DFT results

## orthorhombic AsLaS (Pnma)
r2SCAN+D3(BJ)-ATM results
mean atomic volume: 23.7 Å3/atom

## CaPdIn2 (Cmcm), (001) surface, 11.6 Å film
r²SCAN results
workfunction: 4.13 eV

## tetragonal AgS2Y (P-421m)
GGA-PBEsol results
heat of formation: -1.39 eV per atom

## monoclinic Cd2SeTe2Zn (Cm), point defect P_{Se}, on 1 of 6 sublattice sites
LDA results
remark: doubtful: it includes the strain energy of another functional's geometry
substitution energy: 1.59 eV

## orthorhombic SeTeW (Pmmn), two-dimensional structure, layer count 1
rVV10 results
calculated VBM–CBM gap: 1.15 eV

## hexagonal Nb3S4 (P63/m), point defect O_{S} (6-fold site), on 1 of 16 sublattice sites
HSE results
remark: doubtful: it includes the strain energy of another functional's geometry
substitution energy: -0.13 eV

## Hf3PdNi2Al3 (P-62m), (10-10) surface, 6.0 Å film
r²SCAN results
workfunction: 4.04 eV

## triclinic ClIRb (P-1), (1 0 0) slab, 9.1 Å thin film
HSE results
ionization energy: 6.07 eV

## Zr3SiS8 (P-3m1)
r2SCAN+rVV10 results
mean atomic volume: 21.8 Å3/atom

## tetragonal GaIrZr4 (P4/mcc), neutral point defect v_{Ga}, 24 atoms per supercell, pure elements as reference
optPBE-vdW results
formation enthalpy: 2.32 eV

## monoclinic AgAu2Bi2FrK2 (C2/m)
DD-r2SCANH results
calculated VBM–CBM gap: 1.38 eV

## tetragonal Ge3InMg4Sr2 (P-4m2), neutral point defect v_{Ge} (4-fold site), cell size N_atoms = 30
HSE results
electronic density of states near the Fermi level (within about 0.4 eV): 0.222 states/eV per atom

## tetragonal Pd5Zr3 (P4/mmm)
HSE results
electronic density of states near the Fermi level (within about 0.2 eV): 0.390 states/eV per atom

## triclinic Ag8In2Sn (P-1), neutral point defect Sn_{In}, cell size N_atoms = 33
HSEsol results
electronic density of states near the Fermi level (within about 0.4 eV): 0.246 states/eV per atom

## NbReS4 (P-1), Ta substituting for Nb, 1 in 6
rVV10 results
remark: doubtful: the cells may differ in a second way, such as a distortion that only some of them made, so their differences needn't come from the stated change
electronic density of states near the Fermi level (within about 0.4 eV): 0.364 states/eV per atom

## tetragonal FePd2Zn (P4/mmm), (1 1 0) slab, 5.9 Å thin film
SevenNet-l3i5 (machine-learned potential) results
surface energy per unit area: 1.38 J/m2